When the [Si(C2O4)2(OH)(H2O)]⁻ anion in water (octahedral, singlet, ligand bound by 4 carboxyl O; ligand, in any protonation state: oxalate) is calculated with ωB97M-V/SMD//B3LYP-D4 with no outer waters, the smallest Wiberg index between silicon and a coordinated carboxyl oxygen is 0.48, the WBI_max for Si–O(carboxyl) is 0.50, the Wiberg bond index (WBI) between Si and the hydroxo ligand is 0.67 and the Wiberg bond order between Si and coordinated water is 0.38.
When the [Si(C3H2O4)2(OH)(H2O)]⁻ anion in water (octahedral, singlet, ligand bound by 4 carboxyl O; ligand, in any protonation state: malonate) is calculated with ωB97M-V/SMD//B3LYP-D4 with no outer waters, the smallest Wiberg index between silicon and a coordinated carboxyl oxygen is 0.50, the WBI_max for Si–O(carboxyl) is 0.52, the Wiberg bond index (WBI) between Si and the hydroxo ligand is 0.65 and the Wiberg bond order between Si and coordinated water is 0.35.